{"compound": "monoclinic VNb2N3", "space_group": "Cm", "system": "+3% uniaxial strain along [001], other dimensions held", "method": "CHGNet 0.3.0 (machine-learned potential)", "strain energy [meV atom⁻¹]": 7.770, "σ_uniaxial (tensile > 0) [GPa]": 7.834}
{"compound": "rhombohedral ZnK4P2", "space_group": "R-3m", "system": "+1.5% shear strain between [0001] and [1-100]", "method": "r2SCAN", "strain energy [meV atom⁻¹]": 0.117, "shear stress τ [GPa]": 0.076}
{"compound": "rhombohedral In4P3As", "space_group": "R3m", "system": "+3.38% shear strain between [1-100] and [0001]", "method": "PBEsol", "strain energy [meV atom⁻¹]": 2.555, "shear stress τ [GPa]": 0.933}
{"compound": "L12 Pd3Au", "space_group": "Pm-3m", "system": "+2% biaxial strain in the (110) plane", "method": "EAM (force field)", "strain energy [meV atom⁻¹]": 8.270, "mean in-plane stress (negative in compression) [GPa]": 4.269}
{"compound": "trigonal AlGa2N3", "space_group": "P3m1", "system": "+1% biaxial strain in the (11-20) plane", "method": "PET-OMAD-S (machine-learned potential)", "strain energy [meV atom⁻¹]": 2.518, "mean in-plane stress (negative in compression) [GPa]": 3.657}
{"compound": "GeCSi10", "space_group": "Cm", "system": "+1.12% shear strain between [010] and [001]", "method": "PBE", "strain energy [meV atom⁻¹]": 0.376, "shear stress τ [GPa]": 0.567}
{"compound": "InGa3N2As2", "space_group": "Pm", "system": "+2.25% biaxial strain in the (001) plane", "method": "PET-MAD-S 1.6 (machine-learned potential)", "strain energy [meV atom⁻¹]": 10.34, "mean in-plane stress (negative in compression) [GPa]": 4.070}
{"compound": "Ba2SnTiO6", "space_group": "Amm2", "system": "-0.5% biaxial strain in the (001) plane", "method": "rigid-ion Morse (force field)", "remark": "doubtful", "strain energy [meV atom⁻¹]": 0.688, "mean in-plane stress (negative in compression) [GPa]": -1.660}
{"compound": "monoclinic IrRu2TiO8", "space_group": "P2/m", "system": "+1.6% uniaxial strain along [100]", "method": "SevenNet-0 (machine-learned potential)", "strain energy [meV atom⁻¹]": 0.744, "σ_uniaxial (tensile > 0) [GPa]": 1.376}
{"compound": "rhombohedral Al2In2P3As", "space_group": "R3m", "system": "-3.6% biaxial strain in the (0001) plane, other dimensions held", "method": "GFN1-xTB (tight binding)", "strain energy [meV atom⁻¹]": 33.42, "mean in-plane stress (negative in compression) [GPa]": -6.823}
{"compound": "orthorhombic Ni2CoFe", "space_group": "Pmmm", "system": "-1% biaxial strain in the (001) plane", "method": "SevenNet-l3i5 (machine-learned potential)", "strain energy [meV atom⁻¹]": 2.662, "mean in-plane stress (negative in compression) [GPa]": -3.895}
{"compound": "Cd2HgF6", "space_group": "Immm", "system": "+1% biaxial strain in the (100) plane", "method": "LDA", "strain energy [meV atom⁻¹]": 0.982, "mean in-plane stress (negative in compression) [GPa]": 1.276}
{"compound": "spinel cadmium indate", "system": "+1% uniaxial strain along [110]", "method": "PBE", "strain energy [meV atom⁻¹]": 0.519, "σ_uniaxial (tensile > 0) [GPa]": 1.238}
{"compound": "orthorhombic Ti2SrCaO6", "space_group": "Pmm2", "system": "+2.25% uniaxial strain along [100], other dimensions held", "method": "PBE+U", "strain energy [meV atom⁻¹]": 5.070, "σ_uniaxial (tensile > 0) [GPa]": 5.694}
{"compound": "rhombohedral GaBAsP", "space_group": "R3m", "system": "+1.5% uniaxial strain along [1-100]", "method": "rev-vdW-DF2", "strain energy [meV atom⁻¹]": 2.036, "σ_uniaxial (tensile > 0) [GPa]": 2.546}
{"compound": "Ti5Nb", "space_group": "Pmm2", "system": "-3% biaxial strain in the (001) plane, other dimensions held", "method": "PET-OMAD-S (machine-learned potential)", "strain energy [meV atom⁻¹]": 26.99, "mean in-plane stress (negative in compression) [GPa]": -9.248}
{"compound": "half-Heusler BiNiY", "system": "-3% biaxial strain in the (001) plane", "method": "PBE", "strain energy [meV atom⁻¹]": 26.23, "mean in-plane stress (negative in compression) [GPa]": -6.416}
{"compound": "rhombohedral AlBi2TiO6", "space_group": "R-3", "system": "+2.4% biaxial strain in the (0001) plane", "method": "PET-OMat-S (machine-learned potential)", "strain energy [meV atom⁻¹]": 12.92, "mean in-plane stress (negative in compression) [GPa]": 7.117}
{"compound": "luzonite-type Ga3InAs4", "system": "+2.4% biaxial strain in the (001) plane, other dimensions held", "method": "GFN1-xTB (tight binding)", "strain energy [meV atom⁻¹]": 10.83, "mean in-plane stress (negative in compression) [GPa]": 2.811}
{"compound": "wurtzite beryllium telluride", "space_group": "P6_3mc", "system": "+0.75% biaxial strain in the (0001) plane", "method": "GFN1-xTB (tight binding)", "strain energy [meV atom⁻¹]": 1.602, "mean in-plane stress (negative in compression) [GPa]": 1.578}
{"compound": "cubic Ag3LiCl4", "space_group": "P-43m", "system": "-3% biaxial strain in the (001) plane, other dimensions held", "method": "CHGNet 0.3.0 (machine-learned potential)", "strain energy [meV atom⁻¹]": 6.357, "mean in-plane stress (negative in compression) [GPa]": -1.494}
{"compound": "rhombohedral TaAuLiCl6", "space_group": "R3", "system": "-2% uniaxial strain along [1-100]", "method": "rev-vdW-DF2", "strain energy [meV atom⁻¹]": 0.783, "σ_uniaxial (tensile > 0) [GPa]": -0.532}
{"compound": "tetragonal Ag2KAsO4", "space_group": "I-42m", "system": "+3% uniaxial strain along [110], other dimensions held", "method": "SevenNet-0 (machine-learned potential)", "strain energy [meV atom⁻¹]": 3.248, "σ_uniaxial (tensile > 0) [GPa]": 2.042}
{"compound": "α-magnesium antimonide", "system": "-3% biaxial strain in the (10-10) plane, other dimensions held", "method": "PBEsol", "strain energy [meV atom⁻¹]": 16.06, "mean in-plane stress (negative in compression) [GPa]": -3.526}